Calculated properties

YZr2Sn in Cmcm was studied in r²SCAN, where its mean Bader charge (Y) equals 1.59 e, its mean Bader charge (Zr) equals 0.27 e and its mean Bader charge (Sn) equals -2.12 e.
Sr2PdIn3 in Cm was studied in r²SCAN, where its field gradient Vzz (Pd) equals 6.69 ×10²¹ V/m², its field gradient's asymmetry (Pd) equals 0.44, its quadrupole coupling size (Pd) equals 107 MHz and its highest NQR line (Pd) equals 30.9 MHz.
Ta3VW4 in P4/mmm was studied in r²SCAN (remark: metallic, and in good metals electrons carry most of the heat), where its electronic thermal conductivity by Wiedemann Franz at 300 K equals 86 W/(m K), its bulk over shear modulus equals 3.89, its longitudinal sound speed equals 4.50 km/s, its transverse sound speed equals 1.97 km/s, its mean sound speed equals 2.22 km/s, its Debye temperature equals 261 K and its minimum lattice thermal conductivity equals 0.73 W/(m K).
MnInF5 in Immm was studied in r2SCAN+U, where its energy above hull equals 82 meV/atom and its density equals 4.05 g/cm³.
Within r2SCAN+rVV10, KCaSmBr6 in P-31c (remark: 4f levels left out) is found to have a theoretical least direct gap of 4.84 eV.
Within r2SCAN+rVV10 shifted to the HSE06 gap, C12H10BiBr3N2 in P-1 is found to have a refractive index at 589 nm (at 44° from c) of 1.89, a refractive index at 589 nm (at 40° from b) of 2.13 and a refractive index at 589 nm (at 26° from a) of 2.40.
Within r2SCAN+U+rVV10, Tl2Mn3Cl8 in C2/m is found to have a band centre from the valence band top (filled shells, Cl 3p) of -2.51 eV.
Within r²SCAN, AgIr2S4 in Fd-3m is found to have a permittivity at 633 nm (ε1) of 9.6 and a permittivity at 633 nm (ε2) of 3.2.